DFT results

Zn<sub>3</sub>AuPdIrZr<sub>3</sub> (P-6) | DFT (r2SCAN) | color coordinate L*: 80 | color coordinate a*: -3 | CIE b*: 1 | CIELAB chroma: 3
Ga2AlSn (R-3m) | DFT (r2SCAN) | color coordinate L*: 94 | color coordinate a*: 0.00 | CIE b*: 0.00 | CIELAB chroma: 0.00